Computed values

At the r2SCAN meta-GGA level, Mn2NiHg2 in I4/mmm (remark: the magnetic order is undecided) shows a maximum magnetic moment on an individual atom of 4.00 μB, a magnetisation μ0M of 1.26 T, an absolute spin polarisation at the Fermi level of 38 % and an energy gain of the FM state over the most stable alternative spin configuration of 0.5 meV per magnetic atom.

According to r²SCAN+U, MnGaF3 in Cmcm has a maximum magnetic moment on an individual atom of 4.26 μB, a magnetisation μ0M of 0.00 T and an energy gain of the FM state over the most stable alternative spin configuration of -6 meV per magnetic atom.